Calculated properties

With SG4, we obtain for BeZnS2 in Pmn21, orthorhombic (remark: without LO-TO splitting) a highest zone-center phonon of 593 cm-1. With rev-vdW-DF2, we obtain for ScZrRuRh in P4mm, tetragonal (remark: doubtful) a density of states within about 0.2 eV of the Fermi level of 0.376 states/eV per atom and a mean Fermi velocity of 3.166 10⁵ m/s. Calculations on La2GaSi2 in P4/mbm with PBEsol yield a lowest optical phonon at the zone centre (negative if imaginary) of 62.48 cm⁻¹. With PET-OMat-S+D3(BJ) (machine-learned potential), we obtain for scandium tantalate in C2/c, monoclinic ((001) plane strained biaxially by -1.2%) (remark: without LO-TO splitting) a highest zone-center phonon of 818 cm-1. Calculations on Zr4Cu in I4/mmm, tetragonal with PBEsol yield an elastic constant C33 of 142.9 GPa, an elastic constant C44 of 55.54 GPa, a Drude plasma energy (mean over directions) of 3.552 eV, a Drude plasma energy (along c) of 2.894 eV, a resistivity times mean free path, ρλ (mean over directions) of 16.34 10⁻¹⁶ Ω m² and a resistivity times mean free path, ρλ (in the basal plane) of 13.70 10⁻¹⁶ Ω m². Calculations on NbAuAl in P-6m2 with HSE06 yield a lowest optical phonon at the zone centre (negative if imaginary) of 85.81 cm⁻¹. Calculations on InRh2NiC in P4/mmm with HSE06 (remark: without LO-TO splitting) yield a highest zone-center phonon of 453 cm-1. Calculations on TiNbGe2Si2 in C2 with PBEsol yield a bulk modulus of 155 GPa.